First-principles data

1. a-InGaZnO4 (low density, 4.75 g/cc), O atom (bonded to 2 In and 1 Ga; 3.35 Å from the defect) at interstitial H (charge +1; as a hydroxyl; nearest metals In at 2.6 Å, In at 2.6 Å, In at 3.0 Å, Ga at 3.0 Å and Zn at 3.3 Å): HSE06 on r2SCAN geometries (remark: such values missed their lab check; a learned potential made the glass) ¹⁷O quadrupole coupling constant (C_Q) 4.69 MHz